According to rev-vdW-DF2, an ordered monolayer of the phosphonic acid C10H6F17O3P (R-PO(OH)2 → RPO3H* + ½ H2, R = 1H,1H,2H,2H-perfluorodecyl) on clean Mo(110) (packing density 2.86 molecules/nm², 1 per supercell) (remark: this kind of calculation missed its lab check) has a monolayer thickness (from the uncoated surface's top atom to the molecules', not counting H) of 13.1 Å.

At the rev-vdW-DF2 level, an ordered monolayer of the silanetriol C10H7F17O3Si (O-H* + R-Si(OH)3 → O-Si(OH)2R* + H2O, R = 1H,1H,2H,2H-perfluorodecyl) on hydroxylated α-Al2O3(0001), with 15.3 bridging OH per nm² (2.56 molecules per nm², 1 per cell) (remark: this kind of calculation missed its lab check; the silanes aren't cross-linked) shows a monolayer thickness (from the uncoated surface's top atom to the molecules', not counting H) of 11.0 Å.